Calculated properties

aqueous half-reaction [GeF(OH)3(H2O)] + 2 H⁺ + 2 e⁻ ⇌ [GeF(OH)(H2O)2] + H2O | PBE0-D3(BJ)/SMD//B3LYP-D4 with no outer waters (remark: the same calculation in ωB97M-V/SMD missed its lab check; the method's mean absolute error on like measurements is 0.38 V) | standard reduction potential E° versus the standard hydrogen electrode: -0.22 V
monoclinic zirconium dioxide (P2_1/c), H_i–Ca_Zr center, charge -1, atom: O with 3 Zr at 2.10 to 2.21 Å and 1 Ca at 2.29 Å, 2.3 Å from the defect | r2SCAN | QTAIM atomic charge of O in the ground state: -1.36 e | Bader charge difference Δq of O (defective minus pristine crystal): 0.00 e
boron nitride (F-43m), H_i–Mg_B center, charge -1, spin 1/2, about C3v symmetry, nucleus: N with 4 B at 1.56 to 1.57 Å, 3.09 Å from the atom with the most spin | HSE06 (remark: this charge is never the stable one) | isotropic part of the nitrogen-14 hyperfine tensor: 5.46 MHz | ¹⁴N dipolar HFCC A_dip (A∥ = A_iso + 2A_dip): 0.18 MHz | ¹⁴N nuclear quadrupole coupling constant: -0.01 MHz | local spin population from Voronoi analysis: 0.002 electrons | site-projected net spin of s character (PAW sphere): 0.002 electrons
sapphire (aluminum oxide), Cr_Al defect, charge -1, spin 2, about C1 symmetry, nucleus: O with 3 Al at 1.79 to 1.91 Å and 1 Cr at 2.04 Å, 2.04 Å from the atom with the most spin | r2SCAN on HSE06 geometries | ¹⁷O quadrupolar coupling constant C_Q: 2.25 MHz | local spin population from Voronoi analysis: 0.076 electrons
a-SiO2 (4.1 OH/nm²), those unreacted O-H bonds that were held in place (2 per cell) around the step O-H* + SiMe3(NEt2) → O-SiMe2(NEt2)* + CH4, simulation cell of 1.5 nm² | finite-field PBEsol (remark: not checked against measurements; one small patch, and a learned potential made the glass; the product may have lower forms; each bond is taken as a local mode) | combined infrared band strength of their stretches following the step, for polarisation normal to the surface: 11 km/mol
ordered In0.25Al0.75As (P-43m), Ba_Al defect, ordered phase of the alloy | HSE06 | d_NN(Ba–As) at q = +1: 2.98 Å | off-center distance of the Ba dopant, charge state +1: 0.93 Å | d_NN(Ba–As) at q = 0: 2.97 Å | off-center distance of the Ba dopant, charge state 0: 0.85 Å | d_NN(Ba–As) at q = -1: 3.00 Å | off-center distance of the Ba dopant, charge state -1: 0.63 Å
cubic yttria, V_Y–N_O center, charge +1, C1 symmetry, local vibrational mode: the 2nd highest of 3 found about its light atoms, an asymmetric O-N-O stretch | HSE06 at r2SCAN's lattice (remark: its lab check passed, but had no case like this; the defect has a further local mode, which wasn't calculated) | harmonic wavenumber: 954 cm-1
bixbyite indium(III) oxide (Ia-3), O_i–H_i center, M_tot = 1 μ_B at q = +2, M_tot = 0 μ_B at q = +1, metastable state at q = +1 | HSE06 (remark: the pair isn't bound at some charges) | transition level ε(+2/+1) measured from the VBM: 0.69 eV | transition level ε(+2/+1) measured down from the CBM: 1.92 eV
single Hf atom on freestanding 1H-phase MoTe2 monolayer with two Te vacancies on opposite faces at nearest sites | HSE06+rVV10 on r2SCAN+rVV10 geometries (remark: the same calculation in r2SCAN+rVV10 missed its lab check; the saddle is unconfirmed) | energy at the top of the pass-through barrier, relative to the atom far from the sheet: -5.84 eV | transition-state energy for passing through the sheet, relative to an adatom on the pristine sheet: -3.62 eV
intermediate 2 of the aqueous Si(OH)3-NH2 + HF2⁻ reaction (silicon nitride cluster model, Si–N cleavage), 1 further explicit water, etchant at 1 mol/L, associative path; at this point: adduct | ωB97M-V/SMD//B3LYP-D4 | WBI of the Si–N bond to the leaving group: 0.41 | IAO-derived charge of the silicon center: 1.90 e | net atomic charge of the leaving N from IAO population analysis: -0.77 e | Wiberg bond order (WBO) of the new silicon–fluorine bond: 0.49
a-In-Ge-O (In:Ge = 5:1) containing an H_i defect, 155-atom model no. 2 | HSE06 (relaxed in HSE06) (remark: a learned potential made the glass; the activation energy is too high, to judge by measurements on In-Ga-Zn oxides; corrected for the glass's own relaxation) | long-range diffusion barrier relative to the most stable site, q = +1: 1.40 eV
borophosphosilicate glass with three B and two P to 14 Si (modelled as Si28B6P4O75), reaction B-O + HBr → B-Br + H-O of one molecule with one B-O bond, at one 1.38 Å bond picked as typical, with the attacked B bonded to 3 O, and the leaving O to 1 B and 1 P at an angle of 142° to the bond, in the product | r2SCAN+rVV10 (remark: the glass is a bond-switching model) | Bader charge on the attacked B atom: 2.25 e | QTAIM charge of the leaving O atom: -1.45 e | atoms-in-molecules (AIM) net charge of the molecule's bromine: -0.61 e | Bader effective charge of the H atom that undergoes transfer: 0.68 e
a-Ga-Zn-O (Ga:Zn = 2:1) containing an H_i defect, 168-atom model no. 7 | DD-PBE0 + transition-state theory with r2SCAN prefactors (remark: a learned potential made the glass; the activation energy is too high, to judge by measurements) | log10 of the defect diffusion coefficient in cm²/s for charge state +1 at 100 °C: -15.6 | log10 of the defect diffusion coefficient in cm²/s for charge state +1 at 200 °C: -12.9 | log10 of the defect diffusion coefficient in cm²/s for charge state +1 at 300 °C: -11.2 | log10 of the defect diffusion coefficient in cm²/s for charge state +1 at 400 °C: -9.9
non-crystalline Ga-Zn oxide of metal composition Ga:Zn = 1:5, O atom (bonded to 1 Ga and 3 Zn; 3.95 Å from the defect) at interstitial H (charge -1; as H on metal; nearest metals Zn at 1.6 Å, Zn at 1.7 Å, Zn at 2.7 Å, Zn at 2.9 Å and Zn at 3.0 Å) | HSE06 on r2SCAN geometries (remark: such values missed their lab check; a learned potential made the glass; usually not the lowest form at this charge; includes a lasting rearrangement of the glass) | ¹⁷O C_Q: -3.49 MHz
CN adsorbed on Al/Co-terminated CoAl(110) precovered with 14.3 Al per nm², 0.91 nm² cell | RPBE//rev-vdW-DF2 (remark: the same calculation in rev-vdW-DF2 missed its lab check on clean surfaces) | formation energy referenced to gas-phase CH4, NH3 and H2: 2.26 eV | weakening of adsorption relative to the clean surface (positive if weaker): 0.04 eV
the reaction Ni(CO)4(g) + 4 H2O2(g) → Ni(s) + 4 CO2(g) + 4 H2O(g) | optB88-vdW//rev-vdW-DF2 (remark: this method missed its lab check, putting depositions too far uphill) | electronic reaction energy ΔE_r: -13.86 eV | reaction free energy at 200 °C with each gas at 1 bar: -15.41 eV | reaction free energy at 300 °C with each gas at 1 bar: -15.73 eV | reaction free energy at 400 °C with each gas at 1 bar: -16.03 eV
non-crystalline In-Zn oxide of metal composition In:Zn = 5:1, In atom (neighbours O at 2.05, 2.05, 2.06 and 2.18 Å; nearest metal In at 3.16 Å; 2.43 Å from the defect) at an O vacancy (charge +2; the missing O was bonded to 4 In; nearest metals In at 2.4 Å, In at 2.4 Å, In at 2.5 Å, In at 2.6 Å and Zn at 3.7 Å) | r2SCAN (remark: not checked against measurements; a learned potential made the glass; without the cell's charged background, about 0.2 eV higher per unit of positive charge; with the core hole its sign may differ) | initial-state contribution to the In 1s binding energy shift from the average over In atoms in the defect-free film: 0.82 eV | initial-state ΔBE(In 1s) vs. the same atom without the defect: 0.71 eV
diamond cubic Si (Fd-3m), As on Si's site next to interstitial N, net spin 0 μB at charge +2 and 1 μB at charge +1 | HISS (remark: one charge is never the lowest (negative U); the pair isn't bound at some charges; such barriers missed their lab check, and real ones can be far lower) | classical hole capture barrier at charge +1 from the configuration coordinate diagram: 0.08 eV | Marcus barrier for hole capture in charge state +1: 0.11 eV
sinoite (disilicon dinitride oxide), vanadium replacing silicon, total magnetization (μB): 0 for q = +1, 1 for q = 0 | r2SCAN | mass-weighted atomic displacement between the relaxed +1 and 0 charge states: 1.36 amu^½ Å | largest atom displacement on changing charge state, +1/0: 0.17 Å
Nb at the coincidence interface of Mo(110) with Ti(0001), one solute atom per 1.05 nm², matched at 15:14 surface cells, rotated by 0.4°, Ti strained by 1.4% and -0.6% | r2SCAN (remark: this method missed its lab check; an idealized interface, with no sites tried inside the Ti; the partner has distorted; may depend strongly on the coverage; the host has moments that may be an artifact) | change in Griffith work of interfacial separation per solute atom (Rice-Wang, negative if embrittling), solute on the molybdenum fracture surface: -0.16 eV | solute-induced change in work of separation, with the solute on the Mo side after fracture: -0.02 J m⁻²
a Ga dangling bond (backed by three N) with added Cl near the interface of SiO2 on the polar faces of Al0.25Ga0.75N, 0.6 Å into the Al0.25Ga0.75N from interface 1, the metal face, (0001), of Al0.25Ga0.75N against SiO2 | HSE06 (remark: one site in one model; the site was built around H, so may be tight; a lower structure may be missing; the passivant doesn't stay bonded at the defect; the defect moves or rebonds away from this site; not checked against measurements) | passivation energy referenced to molecular Cl2 (negative = exothermic, E_F at mid-gap of Al0.25Ga0.75N): -1.17 eV | passivation energy ΔE_pass with HCl as precursor and 1/2 H2 as by-product (negative = exothermic), E_F at midgap of Al0.25Ga0.75N: -0.19 eV
a-InGaZnO4 (6.9 OH/nm²), band of the bend of OH bonded to Ga and In (mixed with the bend of OH bonded to two Zn; the 3rd highest in wavenumber of 4 such; one mode per cell) at the reacting site after the step O-H* + WF6 → O-WF5* + HF, simulation cell of 1.2 nm² | PBEsol (remark: such values missed their lab check in r2SCAN+rVV10; one small patch, and a learned potential made the glass; the product may have lower forms) | harmonic wavenumber: 887 cm-1
wurtzite AlN (P63mc), Si on Al's site next to Y on Al's site, charge -1, atom: Si with 4 N at 1.80 to 2.26 Å and 1 Al at 2.57 Å, part of the defect | HSE06 ΔSCF on r2SCAN geometries (remark: such values missed their lab check; the frozen core may make Si's shifts 10 to 20% too large) | Si 2p core-level binding energy shift relative to substitutional Si on the Al site in charge state +1: -2.65 eV
dicobalt hexacarbonyl tert-butylacetylene adsorbed on bare Cu2O(111), 0.81 intact molecules per nm² | r2SCAN+rVV10 (remark: partly dissociated, with a bond stretched by over 18%; the surface is metastable, as it has a lower form; a bond of the surface opens) | maximum change in C–O bond length upon adsorption: 0.086 Å
zinc-blende indium phosphide (F-43m), H_i–V_P center, charge +2, C3v symmetry, local vibrational mode: the highest of 2, mainly a stretch of In-H | r2SCAN | harmonic wavenumber: 1354 cm-1 | harmonic mode frequency ω (64-site supercell, Brillouin zone sampled at one point): 1348 cm-1 | harmonic vibrational frequency of the deuterated defect (H → D): 962 cm-1
germanium telluride (R3m), polar rhombohedral phase, uniaxial tensile stress along [2-1-10], lateral stresses relaxed | PBEsol (remark: not checked against measurements; in r2SCAN an instability sets in before the peak) | engineering tensile strain at peak stress: 17.5 %
second transition state of Si-O bond cleavage in the SiO2 cluster model SiF3-OSiH3 by H2O2 in aqueous solution, the O-O bond of H2O2 retained, 3 further explicit waters, etchant at 1 mol/L, associative path; at this point: H transfer | ωB97M-V/SMD//B3LYP-D4 | WBI of the Si–O bond to the leaving group: 0.70 | IAO-derived charge of the silicon center: 2.02 e | net atomic charge of the leaving O from IAO population analysis: -1.03 e
baddeleyite-type hafnia, Os_Hf defect, charge +1, spin 3/2, about C1 symmetry, nucleus: Hf with 7 O at 2.03 to 2.33 Å, 3.37 Å from the atom with the most spin | PBEsol on HSE06 geometries (remark: hardly checked against measurements for such a metal; the isotropic part lacks core polarization) | A_iso(¹⁷⁷Hf): 9.05 MHz | ¹⁷⁷Hf anisotropic hyperfine parameter b (A∥ = a + 2b): 0.61 MHz
ZnSnO3 in non-crystalline form, one Ne atom, static, min.-energy site, 1 cell, d(center–nearest atom) = 2.44 Å in pristine glass, min. contact d(Ne···O) = 2.53 Å | r2SCAN+rVV10 (remark: a learned potential made the glass; the energy may include a settling of the glass) | highest harmonic vibrational wavenumber of the guest in the rigid glass: 240 cm-1 | ω_harm of the guest (2nd highest mode, fixed host): 190 cm-1 | harmonic vibrational frequency of the guest's 3rd highest mode with the glass atoms frozen: 150 cm-1
non-crystalline In-Zn oxide of metal composition In:Zn = 1:2, O atom (bonded to 1 In and 3 Zn; to 1 In and 4 Zn without the defect; 3.58 Å from the defect) at an O vacancy (charge +2; the missing O was bonded to 4 Zn; nearest metals Zn at 2.0 Å, Zn at 2.4 Å, Zn at 2.8 Å, Zn at 2.8 Å and Zn at 3.1 Å) | r2SCAN (remark: such values missed their lab check; a learned potential made the glass; includes a lasting rearrangement of the glass) | ¹⁷O C_Q: 3.08 MHz | quadrupolar asymmetry: 0.59
aqueous conversion of [Co(C2H6NO)(H2O)4]²⁺ (octahedral, singlet, ligand bound by 1 alcohol O and 1 amine N) to [Co(C2H7NO)(OH)(H2O)3]²⁺ (octahedral, singlet, ligand bound by 1 alcohol OH and 1 amine N, protonated at coordinated alcohol O), balanced by liquid water; ligand, in any protonation state: ethanolamine | LC-ωPBE-D3(BJ)/SMD//B3LYP-D4 with no outer waters (remark: not checked against measurements) | ΔG°(25 °C): 3.4 kJ/mol
wurtzite AlN with 4.17% Ca and 4.17% Sn on the cation sublattice, unstressed, one Al44Ca2Sn2N48 SQS, uniform polarity inversion across the flat-layer hexagonal state | r2SCAN+rVV10 | mean anion displacement relative to the cations: 1.183 Å | effective charge per anion over the polarisation reversal path: -2.98 e